## SrCd4Se2S3 [Immm]
HISS results
theoretical smallest direct gap: 2.004 eV

## hexagonal Hf₂N₂Te [P6₃/mmc, no. 194]
PET-OMAD-S (machine-learned potential) results
elastic constant C44: 69.12 GPa
Poisson's ratio (Hill average): 0.302
longitudinal speed of sound in a polycrystal: 4.694 km/s
transverse speed of sound in a polycrystal: 2.502 km/s
elastic Debye temperature: 330.3 K

## YCuTe2O8 [P-1]
PBEsol results
density of states within about 0.4 eV of the Fermi level: 0.229 states/eV per atom
shear modulus (Hill average): 39.93 GPa
Young's modulus (Hill average): 102.6 GPa
Poisson's ratio (Hill average): 0.285
longitudinal speed of sound in a polycrystal: 4.695 km/s
transverse speed of sound in a polycrystal: 2.574 km/s

## Ca2AuZn2 [Immm]
PBEsol results
longitudinal speed of sound in a polycrystal: 3.725 km/s
transverse speed of sound in a polycrystal: 1.974 km/s
elastic Debye temperature: 235.2 K

## orthorhombic AlGeHf₂Si [Imm2, no. 44]
r2SCAN results
density of states within about 0.2 eV of the Fermi level: 0.356 states/eV per atom

## AsF3 [Cmcm]
HSE06+D3 results
theoretical smallest direct gap: 5.797 eV

## Nb [Fddd], +0.75% biaxial strain in the (010) plane
PBEsol results
remark: without LO-TO splitting
highest zone-center phonon frequency: 225 cm⁻¹

## orthorhombic K₂O₃Ti [Imm2, no. 44]
PBEsol+DMFT results
largest lasting moment of a d shell in the paramagnet: 0.000 μB
largest instantaneous moment of a d shell: 1.201 μB